{"compound": "4H-SiC(0001), with one H on each top Si atom, after adsorbing 12.2 H per nm²", "system": "0.98 nm² cell", "method": "r2SCAN+rVV10", "remark": "a rebuilt layer, which a real surface needn't reach; on the hexagonally stacked one of this polytype's two terraces", "mean Bader charge (added H bonded to 1 C) [e]": 0.02, "mean H-C bond length (added H bonded to 1 C) [Å]": 1.093}
{"compound": "ZrN(100) surface carrying 28.6 adsorbed hydrogen atoms per nm², with no adsorbates beforehand", "system": "surface area of 0.84 nm² per cell", "method": "r2SCAN+rVV10", "remark": "a rebuilt layer, which a real surface needn't reach", "mean Bader charge (added H bonded to 2 Zr) [e]": -0.50, "mean H-Zr bond length (added H bonded to 2 Zr) [Å]": 1.979}